Calculated properties

Calculations on C<sub>2</sub>CrO<sub>6</sub>Rb (R-3) with GW (G0W0 from HSE06) yield a calculated widest gap near the Fermi level of 6.427 eV and a calculated gap between filled and empty levels of 6.427 eV.
With PBEsol, we obtain for CuKSe (P6<sub>3</sub>/mmc) a calculated smallest direct gap of 0.205 eV.